Simulation summary

DD-PBE0 on HSE06 geometries predicts that C on O's site next to S on O's site in monoclinic HfO2 [P21/c] (charge +1, spin 1/2, on the O site with 3 Hf at a mean 2.08 Å and the O site with 3 Hf at a mean 2.08 Å, about C1 symmetry, nucleus: Hf with 6 O at 2.04 to 2.29 Å and 1 S at 2.62 Å, 3.44 Å from the atom with the most spin) has a site spin magnetisation (Voronoi-cell integration) of 0.041 electrons. r2SCAN on HSE06 geometries predicts that a Cl dopant on a C site paired with a F interstitial in 4H-silicon carbide (4H polytype, charge -1, spin 1/2, on the hexagonal site of C, about C1 symmetry, nucleus: Si with 3 C at 1.83 to 1.84 Å, 1 Cl at 2.53 Å and 2 Si at 2.64 Å, with the most spin) has a site spin magnetisation (Voronoi-cell integration) of 0.314 electrons. PBEsol on HSE06 geometries gives substitutional Pt paired with a Li interstitial in diamond cubic silicon (charge -1, spin 1, about Cs symmetry, nucleus: Si with 4 Si at 2.35 to 2.37 Å, 3.72 Å from the atom with the most spin, mean of 2 alike) (remark: the ground state is unsure; sensitive to the k-mesh) a site spin magnetisation (Voronoi-cell integration) of 0.033 electrons.